Task: estimate the HSE06+D3(BJ) result for AsP3 (P-3m1) (remark: doubtful: it relaxed to a cell whose proportions differ from the given one's by over 8%).
Answer: formation energy 0.1 eV per atom

Task: estimate the HISS+SOC result for tetragonal HfTaIn$_{4}$ (P4/mmm) (remark: without LO-TO splitting).
Answer: maximum zone-center phonon frequency (no LO-TO splitting) 169 cm⁻¹

Task: estimate the M08-HX result for orthorhombic Pb$_{3}$S$_{2}$Se (Cmcm).
Answer: computed bandgap energy 3.2 eV

Task: estimate the HISS result for orthorhombic Ti$_{2}$TaAl$_{3}$ (Cmmm).
Answer: frequency of the lowest Γ-point optical mode (negative values denote imaginary frequencies) 194.4 cm⁻¹

Task: estimate the r²SCAN result for Mg6SO3Se2 (P1) (+3% biaxial strain in the (100) plane).
Answer: frequency of the lowest Γ-point optical mode (negative values denote imaginary frequencies) 78.97 cm⁻¹, average high-frequency dielectric constant 3.987 and n$_{∞}$ (orientational average) 1.997

Q: What does r²SCAN give for orthorhombic Tl$_{3}$NbO$_{4}$ (Imm2)?
A: The longest Tl–X distance (X = first-shell neighbor) is 2.786 Å.

Task: estimate the r²SCAN+rVV10 result for trigonal HfWS$_{2}$Te$_{2}$ (P3m1).
Answer: frequency of the lowest Γ-point optical mode (negative values denote imaginary frequencies) 20.07 cm⁻¹

Q: What does mTASK give for monoclinic CaCdVO$_{4}$ (Cm)?
A: The computed bandgap energy is 1.3 eV.

Q: What does PBEsol give for tetragonal MgGeP$_{2}$ (magnesium germanium phosphide) (I-42d)?
A: The formation energy is -0.3 eV per atom.

Q: What does r²SCAN+rVV10 give for triclinic ordered Mg$_{0.5}$Cd$_{0.5}$SiSb$_{0.5}$As$_{1.5}$ (P1) (remark: doubtful: it includes the strain energy of another functional's geometry)?
A: The ΔH$_{mix}$ relative to MgCdSi$_{2}$As$_{4}$ (I-4) and MgCdSi$_{2}$Sb$_{4}$ (I-4) is 15.31 meV per atom.

Task: estimate the PBEsol result for cubic Mg$_{2}$NiZn (Fm-3m).
Answer: bulk modulus B 77 GPa

Q: What does PBEsol give for rhombohedral ordered MnS$_{0.4}$Te$_{0.6}$ (R3m) (remark: not the ground state)?
A: The formation energy is 0.0 eV per atom.

Task: estimate the r²SCAN result for tetragonal MgLi$_{2}$SnTe$_{4}$ (I-4).
Answer: formation energy -0.8 eV per atom

Task: estimate the r²SCAN result for cubic Cs$_{2}$HfF$_{6}$ (cesium hexafluorohafnate) (Fm-3m).
Answer: formation energy -3.7 eV per atom

Q: What does Stillinger-Weber (force field) give for CdZn6Te7 (R3m)?
A: The frequency of the lowest Γ-point optical mode (negative values denote imaginary frequencies) is 22.71 cm⁻¹.

Task: estimate the r²SCAN+rVV10 result for tetragonal SrIr$_{2}$In$_{2}$ (I4/mmm).
Answer: formation energy -0.4 eV per atom

Q: What does r²SCAN give for CaCuGa2Ge (I4mm)?
A: The density ρ is 5.723 g/cc, the average nearest-neighbour interatomic distance is 2.557 Å, the lattice constant a is 4.108 Å, the c-axis lattice parameter is 10.86 Å and the average nearest-neighbor distance at the 5-coordinate Cu site is 2.442 Å.

Task: estimate the optPBE-vdW result for InGaZnO4 (R3m) (+2% biaxial strain in the (0001) plane).
Answer: mean atomic volume 12 Å^3/atom

Q: What does HSE06 give for hexagonal Y$_{3}$LiNiCuAl$_{3}$ (P-6)?
A: The computed bandgap energy is 0.0 eV.

Task: estimate the AM05 result for orthorhombic AgPtCuAl (Pmmm).
Answer: mean atomic volume 14 Å^3/atom

Q: What does HSE12s give for tetragonal ZrVRu$_{2}$ (P4/mmm)?
A: The total magnetic moment per atom is 0.3 μ_B/atom.

Q: What does rev-vdW-DF2 give for Ca2CdCuGa6 (C222) (remark: doubtful: it includes the strain energy of another functional's geometry)?
A: The ΔH$_{mix}$ relative to CaCdGa$_{3}$ (I-4m2) and CaCuGa$_{3}$ (I-4m2) is -8.016 meV per atom.

Task: estimate the r²SCAN+SOC result for Zr2MoAu (Fm-3m).
Answer: electronic DOS in a window of about ±0.2 eV centered on the Fermi energy 0.781 states/eV per atom and Fermi velocity averaged over the Fermi surface 3.986 10⁵ m/s

Task: estimate the PBEsol result for rhombohedral ZnZrF$_{6}$ (zinc hexafluorozirconate) (R-3) (+0.8% uniaxial strain parallel to [0001]).
Answer: ε$_{s}$ 7